Calculated properties

formula	space group	system	method	remark	result
zinc-blende InSb	F-43m	Rh on In's site	HSE06	this method missed its lab check	stable dopant charge state q (the only one) 0.00 e
phosphorus substituting for carbon with added hydrogen close to the interface of SiO2 with the (0001) and (000-1) faces of 4H-SiC	-	depth 3.8 Å in the 4H-SiC, SiO2 on Si-face (0001), interface 1	HSE06	one site in one model; the passivant doesn't stay bonded at the defect	net magnetic moment (spin only) in charge state +2 0.00 μ_B
gas-phase ion-pair formation e⁻ + Cr(CO)4(SMe2) → Cr(CO)3(SMe2)⁻ + CO⁺ + e⁻	-	-	PBE0-D3(BJ)//ωB97X-D3(BJ)	not checked against measurements; the double hybrid and the other functionals disagree	0 K thermochemical threshold energy 14.72 eV
HfZrO4	Pc	S_O center, polar orthorhombic phase, Hf and Zr in alternate (001) planes, charge +2, at a 3-fold site of O, C1 symmetry, atom: the defect's S, with 1 O, 2 Hf and 2 Zr as neighbours	HSE06 at r2SCAN's lattice	-	Einstein frequency along the stiffest axis (all other atoms fixed) 524 1/cm
gaseous LaCl2(OSiMe3)	-	name: dichloro(trimethylsiloxo)lanthanum	ωB97X-D3(BJ)	-	r(La-Cl) (center to ligand) 2.619 Å; La–O distance 2.145 Å; Cl–La–Cl interatomic angle 121 deg; smallest chlorine–lanthanum–oxygen angle 114 deg; maximum Cl–La–O valence angle 115 deg
near-interface N_O in a-SiO2/a-InGaZnO4 (model 2)	-	at a depth of 3.5 Å in amorphous InGaZnO4 from interface 2	TASK	one site in one model; the glass itself may hold the carrier; includes a wider rearrangement of the stack; the same calculation in HSE06 missed its lab check	ε(+3/0) − E_VBM, a-InGaZnO4 0.40 eV
missing O atom with H added, near the boundary of amorphous La2O3 on amorphous SiO2	-	at a depth of 0.5 Å in amorphous La2O3 from interface 1	HSE06	one site in one model; not checked against measurements	Eb (positive if bound) vs. interstitial H 3.5 Å into amorphous SiO2, EF at mid-gap of amorphous La2O3 0.95 eV
TiN(111), with a full layer of NH in the places of the next N	-	surface N atom (bonded to 3 Ti, and to Zn of the adsorbate; level with the adsorbate-free surface's top heavy atom) beside the adsorbed product of the step N-H* + ZnEt2 → N-ZnEt* + C2H6, coverage 1.08 per nm²	PBEsol ΔSCF on r2SCAN+rVV10 geometries	its lab check passed, but had no case like this; an idealized termination; the product may have lower forms	EB(N 1s) (EF = 0, calibrated to one experimental line) 396.27 eV; EB(N 1s) − EB(substrate N 1s) -1.17 eV
the aqueous cleavage of the Si-N bond of SiF3-N(SiH3)2 (a cluster model of silicon nitride) by water	-	2 further explicit waters, in pure water, an alternative to the lowest path found, associative path	ωB97M-V/C-PCM//B3LYP-D4	this method missed its lab check; ωB97M-V's Si-N barriers are far below those from measured etch rates	Gibbs energy of activation at 25 °C taken as the largest increase from the reactants or any preceding minimum 46.3 kJ/mol
monoclinic gallia	-	Tc dopant on a Ga site, charge +3, spin 1/2, on the Ga site with 4 O at a mean 1.84 Å, about Cs symmetry, nucleus: Ga with 6 O at 1.90 to 2.23 Å, 3.55 Å from the atom with the most spin, mean of 2 alike	HSE06	the isotropic part lacks core polarization	⁶⁹Ga A-tensor eigenvalue of least magnitude 18.3 MHz; ⁶⁹Ga A-tensor eigenvalue of intermediate magnitude 19.1 MHz; ⁶⁹Ga A-tensor eigenvalue of largest magnitude 25.1 MHz
heavily antimony-doped GaN (P63mc, 2.78% of the nitrogen replaced, 1.2×10²¹ dopant atoms/cm³)	-	periodic dopants in the neutral charge state, lattice vectors of the r2SCAN-relaxed undoped host, spin-orbit effects omitted	LAK on r2SCAN geometries	not checked against measurements	host-band free-carrier density normalised to the dopant density 0.00
interstitial H near the interface of HfSiO4 on Si(001)	-	0.1 Å into the amorphous HfSiO4 from interface 2, the lower (001) face of Si against HfSiO4, bonded to 2 Si at charge +1, bonded to 1 Si at charge -1	HSE06	one site in one model; shallow levels aren't counted	stable defect charge at EF − EV = 0, with EV that of Si 1 e; thermodynamically stable charge state for EF at the Si CBM -1 e